Computed values

amorphous InGaZnO4 cooled from the melt at 270 K/ps, In atom (neighbours O at 2.01, 2.13, 2.15 and 2.20 Å; H at 1.88 Å; nearest metal Ga at 3.07 Å; 1.88 Å from the defect) at an O vacancy holding one H (charge -1; as H on metal; the missing O was bonded to 2 In and 1 Zn; nearest metals In at 1.9 Å, In at 2.0 Å, In at 2.6 Å, Ga at 3.2 Å and Ga at 3.3 Å) by r2SCAN (remark: not checked against measurements; a learned potential made the glass; metals trap two of the electrons, and in HSE06 such forms are almost never as stable as charge +1; includes a lasting rearrangement of the glass; without the cell's charged background, about 0.2 eV higher per unit of positive charge; with the core hole its sign may differ) -> In 1s binding energy shift without final-state effects, relative to the In average in the defect-free film 0.17 eV, In 1s binding energy shift in the initial-state approximation, relative to the same atom without the defect 0.63 eV
amorphous In-Ga-Zn oxide (In:Ga:Zn = 10:1:1), In atom (bonded to 6 O; to 5 O without the defect; 2.72 Å from the defect) at interstitial H (charge +1; as a hydroxyl; nearest metals Zn at 2.2 Å, In at 2.5 Å, In at 2.6 Å, In at 2.7 Å and In at 2.9 Å) by r2SCAN (remark: not checked against measurements; a learned potential made the glass; without the cell's charged background, about 0.2 eV higher per unit of positive charge; with the core hole its sign may differ) -> In 1s binding energy shift without final-state effects, relative to the In average in the defect-free film 0.01 eV, In 1s binding energy shift in the initial-state approximation, relative to the same atom without the defect 0.04 eV
amorphous In-Ga-Zn oxide (In:Ga:Zn = 2:1:2), In atom (neighbours O at 2.02, 2.10, 2.20, 2.37 and 2.42 Å; nearest metal Zn at 3.15 Å; 2.07 Å from the defect) at an O vacancy (charge +2; the missing O was bonded to 2 In and 1 Zn; nearest metals In at 2.1 Å, In at 2.4 Å, Zn at 2.7 Å, Ga at 3.1 Å and Zn at 3.4 Å) by r2SCAN (remark: not checked against measurements; a learned potential made the glass; without the cell's charged background, about 0.2 eV higher per unit of positive charge; with the core hole its sign may differ) -> In 1s binding energy shift without final-state effects, relative to the In average in the defect-free film 0.91 eV, In 1s binding energy shift in the initial-state approximation, relative to the same atom without the defect 0.97 eV
amorphous InZnO_x (In/Zn = 1/3), In atom (bonded to 6 O; 3.30 Å from the defect) at an O vacancy holding two H (charge 0; as two H on metals; the missing O was bonded to 2 In and 2 Zn; nearest metals Zn at 1.9 Å, Zn at 2.3 Å, In at 2.4 Å, In at 2.6 Å and Zn at 2.7 Å) by r2SCAN (remark: not checked against measurements; a learned potential made the glass; includes a lasting rearrangement of the glass; with the core hole its sign may differ) -> In 1s binding energy shift without final-state effects, relative to the In average in the defect-free film -0.23 eV, In 1s binding energy shift in the initial-state approximation, relative to the same atom without the defect 0.01 eV
amorphous InGaO_x (In/Ga = 3/1), In atom (bonded to 6 O; 2.88 Å from the defect) at interstitial H (charge +1; as a hydroxyl; nearest metals In at 2.4 Å, Ga at 2.7 Å, In at 2.7 Å, In at 2.8 Å and In at 2.9 Å) by r2SCAN (remark: not checked against measurements; a learned potential made the glass; without the cell's charged background, about 0.2 eV higher per unit of positive charge; with the core hole its sign may differ) -> In 1s binding energy shift without final-state effects, relative to the In average in the defect-free film 0.21 eV, In 1s binding energy shift in the initial-state approximation, relative to the same atom without the defect 0.05 eV